First-principles data

formula, method, remark, thermochemical threshold energy at 0 K [eV]
gas-phase electron-impact dissociative ionization CoF2Cl + e⁻ → F⁺ + CoFCl + 2e⁻, r²SCAN-D4//ωB97X-D3(BJ), not checked against measurements, 21.23